Simulation summary

CrRh₃ [Pm3̄m], Pt_Rh, 8.33% Pt doping by PBEsol+DMFT -> largest local d moment surviving at long times in the paramagnet 2.024 μ_B, maximum equal-time d-shell moment 2.840 μ_B
stishovite (SiO2) [P42/mnm], Zn substituting for Si, 1 in 8 by r2SCAN -> lattice parameter along the a axis 4.233 Å, unit-cell parameter c 2.711 Å, average distance from the dopant site to its 6 nearest neighbors 1.937 Å, ΔV_atom/V_atom 3.915 %
Al₂AsSb [Pm] by PBEsol -> Hill-averaged shear modulus GH 32.92 GPa, Hill Young's modulus EH 83.73 GPa, νH 0.272, Vickers hardness HV from an empirical formula 4.971 GPa
YRuAl₁₁ [C2/m], Sc_Y, site fraction 1/4 by SOGGA (remark: doubtful: it includes the strain energy of another functional's geometry) -> substitution energy 0.8 eV
TaRuCu2 [I4/mmm], Mo substituting for Ru, 1 in 9 by r2SCAN -> D(E) averaged from about 0.4 eV below to about 0.4 eV above EF 0.417 states/eV per atom
Zr₅TaSb₂ [C2/c], P_Sb, site fraction 1/8 by BEEF-vdW (remark: doubtful: it includes the strain energy of another functional's geometry) -> substitution energy -0.4 eV
Hf₂Te(100) surface [C2/m], 22.6-Å-thick slab by PBEsol -> γ_surf 0.9 J m-2
Ti₃W₃Al₂C₄ [P3m1], V_C⁰ (site 4 of 4), 48-site supercell, all Δμ = 0 relative to the elemental phases by r2SCAN+SOC (remark: doubtful: it includes the strain energy of another functional's geometry) -> formation energy E_f 2.4 eV
PtPdTe₃S, Au_Pt in a sheet, site fraction 1/4 by HSE12s (remark: doubtful) -> electron work function 4.5 eV
Ti₁₀Ge₃Si₃ [P6̄2m], V_Ge⁰, 32 atoms/cell by r2SCAN -> mean radial shift ⟨Δr⟩ of the defect's first neighbours (negative if inward) -0.026 Å, maximum atomic displacement in the host lattice 0.090 Å
BaNi₂SnSb [P4/nmm], Mg_Sn, 25% Mg doping by r2SCAN -> lattice parameter along the a axis 4.557 Å, unit-cell parameter c 10.51 Å, average distance from the dopant site to its 4 nearest neighbors 2.714 Å, ΔV_atom/V_atom -0.220 %
α-YC₂, Se_C, site fraction 1/16 by LDA (remark: doubtful: it includes the strain energy of another functional's geometry) -> substitution energy 1.3 eV